r2SCAN+D3(BJ) predicts that chalcopyrite AgInS2 (I-42d) (+4.5% shear strain between [100] and [001]) has a computed band gap Eg of 0.84 eV. In experiments on unstrained AgInS2 (chalcopyrite, I-42d), the band gap is 1.87 eV (300 K). rVV10 gives the calcium arsenide CaAs2 (Cmcm) (remark: doubtful: it includes the strain energy of another functional's geometry) a ΔE (vs. P21/m phase) of 39.97 meV per atom. PBEsol+SOC gives the Ta-Ir compound TaIr (Pnma) (remark: doubtful: it includes the strain energy of another functional's geometry) an enthalpy of formation of -0.56 eV atom⁻¹. CHGNet 0.3.0 (machine-learned potential) gives antiperovskite ZnNi3C (+1.6% biaxial strain parallel to (001)) (remark: without LO-TO splitting) an ω_max(Γ) of 382 1/cm. HSE03 predicts that the Hf-Nb-Zn-In compound HfNbZnIn (P4mm) has an elastic modulus C13 of 80.91 GPa, an elastic modulus C33 of 187.0 GPa, an elastic modulus C44 of 91.57 GPa, a VRH Poisson's ratio of 0.288, a polycrystalline longitudinal sound velocity of 4.513 km/s and a transverse acoustic velocity vT in polycrystalline form of 2.461 km/s. r2SCAN meta-GGA gives ScInGaN3 (P3m1) (+1.5% uniaxial strain along [0001]) an E_strain of 2.896 meV per atom and a uniaxial stress (+ tensile, − compressive) of 5.749 GPa. PET-MAD-S 1.6 (machine-learned potential) predicts that ZrSi2-type HfGe2 (+1.5% biaxial strain parallel to (001)) (remark: without LO-TO splitting) has an ω_max(Γ) of 238 1/cm. r2SCAN meta-GGA predicts that La6As2SbBi3 (C2/m) (at 1.5 GPa) has a largest La–ligand distance in the first coordination shell of 3.307 Å and a (V − V0)/V0 of -2.484 %.